DFT results

Calculations on Zn$_2$Al$_3$GaSe$_8$ [No. 166] with PBEsol yield a calculated density of 5.121 g/cm^3, a mean NN distance of 2.479 angstrom, an a-axis lattice constant of 7.479 angstrom, a c lattice constant of 18.34 angstrom, a mean interatomic distance between gallium and its 6 nearest neighbouring atoms of 2.576 angstrom and a mean interatomic distance between aluminum and its 6 nearest neighbouring atoms of 2.550 angstrom.
With PBEsol, we obtain for TiAl$_2$Cu$_2$ [No. 166] a calculated density of 5.453 g/cm^3, a mean NN distance of 2.526 angstrom, an a-axis lattice constant of 4.180 angstrom, a c lattice constant of 13.82 angstrom, a mean interatomic distance between copper and its 12 nearest neighbouring atoms of 2.751 angstrom and a mean interatomic distance between aluminum and its 12 nearest neighbouring atoms of 2.764 angstrom.
Calculations on Rb2BaCd2S4 [C2/m] with HSE06 yield a calculated density of 3.886 g/cm^3, a mean NN distance of 2.806 angstrom, an a-axis lattice constant of 16.92 angstrom, a lattice constant b of 4.341 angstrom, a c lattice constant of 8.388 angstrom and an angle β between the conventional lattice vectors a and c of 113.5 deg.
With r2SCAN, we obtain for Ta2MoW2CrN6 [C2/m] a calculated density of 13.26 g/cm^3, a mean NN distance of 2.143 angstrom, an a-axis lattice constant of 14.77 angstrom, a lattice constant b of 2.858 angstrom, a c lattice constant of 5.706 angstrom and an angle β between the conventional lattice vectors a and c of 90.08 deg.
With r2SCAN, we obtain for NiRu7 [P-6m2] a calculated density of 12.02 g/cm^3, a mean NN distance of 2.610 angstrom, an a-axis lattice constant of 5.374 angstrom, a c lattice constant of 4.234 angstrom, a mean interatomic distance between ruthenium and its 12 nearest neighbouring atoms of 2.658 angstrom and a mean interatomic distance between nickel and its 12 nearest neighbouring atoms of 2.640 angstrom.
Calculations on Cs$_2$ZnCl$_4$F [No. 123] with r2SCAN yield a calculated density of 3.272 g/cm^3, a mean NN distance of 2.595 angstrom, an a-axis lattice constant of 7.614 angstrom, a c lattice constant of 4.307 angstrom, an average distance between each F atom and its closest neighbour of 2.153 angstrom and an average distance between each Cl atom and its closest neighbour of 2.382 angstrom.
With r2SCAN, we obtain for TiV$_3$Cr$_8$ [No. 115] a calculated density of 6.843 g/cm^3, a mean NN distance of 2.488 angstrom, a mean interatomic distance between titanium and its 16 nearest neighbouring atoms of 2.811 angstrom and a mean interatomic distance between vanadium and its 16 nearest neighbouring atoms of 2.802 angstrom.
With r2SCAN, we obtain for A15 Nb$_3$Sn a calculated density of 8.857 g/cm^3, a mean NN distance of 2.729 angstrom, an a-axis lattice constant of 5.302 angstrom and a mean interatomic distance between tin and its 12 nearest neighbouring atoms of 2.964 angstrom. Experimentally, it has a density of 8.95 g/cm³ (Cr3Si type) and a = 5.291 Å (beta-W type, constant across 50-90 at.% Nb samples).
With HSE06, we obtain for Zr$_4$Rh$_4$SbAs$_3$ [No. 215] a calculated density of 8.208 g/cm^3, a mean NN distance of 2.632 angstrom, an a-axis lattice constant of 6.102 angstrom, a mean interatomic distance between antimony and its 4 nearest neighbouring atoms of 2.675 angstrom and a mean interatomic distance between arsenic and its 4 nearest neighbouring atoms of 2.632 angstrom.
Calculations on MgCd$_4$BeS$_3$Te$_3$ [No. 8] with r2SCAN yield a calculated density of 4.870 g/cm^3, a mean NN distance of 2.487 angstrom, an a-axis lattice constant of 15.99 angstrom, a lattice constant b of 4.279 angstrom, a c lattice constant of 9.933 angstrom and an angle β between the conventional lattice vectors a and c of 105.0 deg.
Calculations on Zr$_3$Hf$_3$Ge$_2$P [No. 189] with r2SCAN yield a calculated density of 9.495 g/cm^3, a mean NN distance of 2.749 angstrom, an a-axis lattice constant of 7.271 angstrom, a c lattice constant of 3.764 angstrom and a mean interatomic distance between hafnium and its 12 nearest neighbouring atoms of 3.007 angstrom.
Calculations on MgCu2SiTeS3 [Pmn21] with HSE06 yield a calculated density of 4.024 g/cm^3, a mean NN distance of 2.276 angstrom, an a-axis lattice constant of 7.821 angstrom, a lattice constant b of 6.536 angstrom, a c lattice constant of 6.510 angstrom and a mean interatomic distance between sulfur and its 4 nearest neighbouring atoms of 2.331 angstrom.
With r2SCAN, we obtain for In$_2$AlGa$_3$P$_6$ [No. 8] a calculated density of 4.067 g/cm^3, a mean NN distance of 2.319 angstrom, an a-axis lattice constant of 13.37 angstrom, a lattice constant b of 3.933 angstrom, a c lattice constant of 11.27 angstrom and an angle β between the conventional lattice vectors a and c of 116.1 deg.
With r2SCAN, we obtain for Sc$_{10}$FeRu [No. 2] a calculated density of 3.830 g/cm^3, a mean NN distance of 2.776 angstrom, an a-axis lattice constant of 5.828 angstrom, a lattice constant b of 6.568 angstrom, a c lattice constant of 7.829 angstrom and a mean interatomic distance between iron and its 8 nearest neighbouring atoms of 2.715 angstrom.
With r2SCAN, we obtain for CuAgV2O6 [No. 71] a calculated density of 6.248 g/cm^3, a mean NN distance of 1.956 angstrom, an a-axis lattice constant of 7.268 angstrom, a lattice constant b of 7.346 angstrom, a c lattice constant of 7.353 angstrom and a mean interatomic distance between copper and its 4 nearest neighbouring atoms of 1.995 angstrom.
With r2SCAN, we obtain for Al$_2$Ga$_3$P$_2$As$_3$ [No. 8] a calculated density of 4.192 g/cm^3, a mean NN distance of 2.398 angstrom, an a-axis lattice constant of 20.53 angstrom, a lattice constant b of 3.951 angstrom, a c lattice constant of 5.579 angstrom and an angle β between the conventional lattice vectors a and c of 105.8 deg.